When monolayer α-In2Se3 (tetrahedral side down) sliding over monolayer α-In2Se3 (tetrahedral side up) from the AcBbA BcCaB to the AcBbA CaAbC configuration (sites lettered from the bottom, anions in capitals) is calculated with rev-vdW-DF2 (remark: not checked against measurements; a layer's own planes slip at some shifts, so it may keep its form only by symmetry; sensitive to the choice of valence shells; a change to the β form may be easier than sliding), the sliding barrier is 20.43 meV per unit cell and the sliding barrier per area is 1.433 meV/Å².